Computed values

Formula & Symmetry & Functional & Result \\
\hline
monoclinic La$_{6}$BiAs$_{5}$ & C2/m & r²SCAN+rVV10 & shortest La–As bond length 3.03 Å; shortest La–Bi bond length 3.22 Å \\
rhombohedral Ba$_{2}$Mg$_{16}$In & R3m & r2SCAN & shortest Mg–In bond length 2.99 Å; shortest Mg–Mg distance 3.04 Å; shortest Ba–In bond length 3.65 Å; shortest Ba–Mg bond length 3.76 Å \\
trigonal Ba$_{6}$CuAg & P-31c & r2SCAN & shortest Ba–Cu bond length 3.24 Å; shortest Ba–Ag bond length 3.34 Å \\
La3Pt4Si2 & C2/m & r2SCAN & shortest Pt–Si bond length 2.38 Å; shortest La–Pt bond length 3.13 Å \\
Ra3SrCa2W2O12 & R3 & r2SCAN & shortest W–O bond length 1.93 Å; shortest Ca–O bond length 2.30 Å; shortest Sr–O bond length 2.65 Å; shortest Ra–O bond length 2.82 Å \\
tetragonal YRuAl$_{5}$ & P4/mmm & r2SCAN & shortest Ru–Al bond length 2.52 Å; shortest Y–Al bond length 3.02 Å \\
NaLi2Cu2O4 & C2/m & r2SCAN & shortest Cu–O bond length 1.87 Å; shortest Li–O bond length 1.88 Å; shortest Na–O bond length 2.33 Å \\
hexagonal LaRh$_{6}$Sn$_{4}$ & P-6m2 & r2SCAN & shortest Rh–Sn bond length 2.62 Å; shortest La–Sn bond length 3.30 Å \\